Simulation summary

A neutral In vacancy (site 4 of 8) in Au5In8Sb2 (Cm) (45-atom cell) was studied in DFT (r2SCAN), where its maximum displacement of a host atom from its unrelaxed position equals 0.184 Å.
A neutral Al interstitial in CaAl2S2Se2 (Cccm) (56-atom cell) was studied in DFT (r2SCAN), where its maximum displacement of a host atom from its unrelaxed position equals 0.111 Å.
A neutral B interstitial in MoPd6Zn (P4/mmm) (32-atom cell) was studied in DFT (r2SCAN), where its maximum displacement of a host atom from its unrelaxed position equals 0.166 Å.
Within DFT (r2SCAN), a neutral B_i center in Ta-W compound TaW7 (No. 166) (32-atom cell) is found to have a maximum displacement of a host atom from its unrelaxed position of 0.360 Å.
A neutral Cu_i center in PtPdF5 (platinum palladium fluoride) (No. 15) (28-atom cell) was studied in DFT (r2SCAN), where its maximum displacement of a host atom from its unrelaxed position equals 1.132 Å.
Within DFT (r2SCAN), a neutral Nb_i center in Ba2TiNbO6 (barium titanium niobium oxide) (No. 123) (30-atom cell) is found to have a maximum displacement of a host atom from its unrelaxed position of 0.470 Å.
A neutral O_i center in ordered GaP0.75As0.25 (No. 9) (32-atom cell) was studied in DFT (r2SCAN), where its maximum displacement of a host atom from its unrelaxed position equals 0.460 Å.
Within DFT (r2SCAN), a neutral v_Pd center (12-fold site) in CaLaPd5As2 (calcium lanthanum palladium arsenide) (No. 123) (36-atom cell) is found to have a maximum displacement of a host atom from its unrelaxed position of 0.558 Å.